Simulation summary

Task: estimate the DD-RSH-CAM result for ZnTiO₃ in #36 (uniaxial [010] strain of -1.5%).
Answer: calculated bandgap energy 5.4 eV
Experiment gives unstrained ZnTiO3 (R-3) a band gap of 3.06 eV.

Task: estimate the rMS-RPBEl result for Ti4Ag in I4/mmm.
Answer: ΔH_f 0.0 eV/atom

Q: What does HSE03+SOC give for AlInF4 in C2/c?
A: The calculated bandgap energy is 3.2 eV.

Q: What does GGA-PBEsol give for Sr₂BiSbO₆ in #148?
A: The average electronic part of the relative permittivity is 5.133, the zero-frequency electronic refractive index (directional average) is 2.266 and the optical anisotropy Δn (n_e − n_o) is -0.101.

Q: What does GFN1-xTB (tight binding) give for B₇N₅P₂ in #119 (under 5 GPa pressure)?
A: The volume is 7 Å^3/atom.

Task: estimate the GGA-PBEsol result for Ru7Rh in Fmm2.
Answer: EPC constant λ 0.430 and conduction-electron mean free path at 300 K 7.772 nm

Q: What does PET-MAD-S 1.6 (machine-learned potential) give for AgZr₃ in #139 (keeping the MgZr₃ lattice) (remark: without LO-TO splitting)?
A: The highest optical phonon frequency at Γ is 179 cm⁻¹.

Task: estimate the rVV10 result for AsPO₂F₆ in #2.
Answer: effective mass of electrons 1.18 m_0

Q: What does r²SCAN give for SrCuBiF in #129 (remark: doubtful)?
A: The lowest zone-centre optic mode frequency (negative when imaginary) is 45.30 cm⁻¹.

Task: estimate the SevenNet-0 (machine-learned potential) result for Li₂HgPbO₄ in #121 (remark: doubtful: it relaxed to a cell whose proportions differ from the given one's by over 8%).
Answer: lowest zone-centre optic mode frequency (negative when imaginary) 40.90 cm⁻¹

Q: What does GGA-PBEsol give for CsSbS₂ in #166 (remark: without LO-TO splitting)?
A: The highest optical phonon frequency at Γ is 251 cm⁻¹.

Task: estimate the LAK result for Ba₃Sr₃S₂Se₄ in #5 (remark: doubtful: it includes the strain energy of another functional's geometry).
Answer: ΔH_f -2.3 eV/atom

Q: What does MACE-MPA-0 (machine-learned potential) give for SrHfP₂O₈ in #12?
A: The ΔH_f is -3.0 eV/atom.

Task: estimate the HSE result for Mg₆S₂Te₃Se in #8.
Answer: effective mass of electrons 0.23 m_0

Task: estimate the DFT-LDA result for In₂Ga₄PSb₅ in #156.
Answer: volume 28 Å^3/atom

Q: What does GGA-PBEsol give for EuB₂ in #139 (remark: not the ground state)?
A: The net magnetization is 2.1 μB per atom.

Q: What does EV93 give for Al₃AsSb₂ in #156?
A: The effective mass of electrons is 0.14 m_0.

Task: estimate the PET-OMAD-S (machine-learned potential) result for TiNb2Ta2N5 in P3m1.
Answer: lowest zone-centre optic mode frequency (negative when imaginary) 77.80 cm⁻¹

Q: What does r2SCAN+D3(BJ) give for HfH₂SeS in #12?
A: The energy relative to the composition-weighted average of HfH₂Se₂ and HfH₂S₂ in their C2/m forms is 0.783 meV atom⁻¹.

Task: estimate the AM05 result for MnPt₅ in #65.
Answer: mean density of states in a window of roughly ±0.2 eV centred on E_F 1.073 states/eV per atom, spin polarization near E_F 20.44 % and largest atomic spin magnetic moment 3.700 Bohr magnetons

Q: What does GGA-PBEsol give for LaSc₂AlN₄ in #160?
A: The ΔH_f is -1.5 eV/atom.

Q: What does GGA-PBEsol give for NiAuPb2 in P-3m1 (-3.6% biaxial strain in the (10-10) plane)?
A: The mean density of states in a window of roughly ±0.2 eV centred on E_F is 0.510 states/eV per atom, the average Fermi velocity is 7.477 10⁵ m/s and the mean biaxial stress (tension positive) is -4.488 GPa.

Q: What does RPA@r2SCAN give for ZrPt₃B in #221?
A: The ΔH_f is -0.4 eV/atom.

Q: What does MACE-MPA-0 (machine-learned potential) give for fluorite-type PtSn2 in Fm-3m?
A: The ΔH_f is -0.5 eV/atom.